{"compound": "InGaZnO4 quenched into the amorphous state at 3 K ps⁻¹", "system": "O atom (bonded to 3 In and 1 Zn; 3.02 Å from the defect) at interstitial H (charge -1; as H on metal; nearest metals In at 1.9 Å, In at 2.0 Å, Ga at 2.7 Å, Ga at 2.8 Å and Zn at 3.0 Å)", "method": "LAK on r2SCAN geometries", "remark": "such values missed their lab check; a learned potential made the glass; usually not the lowest form at this charge", "quadrupole coupling C_Q of ¹⁷O [MHz]": -1.09}